Calculated properties

* ScTaPt2(010) surface (space group Amm2), 5.8 Å slab: PBEsol work function 3.90 eV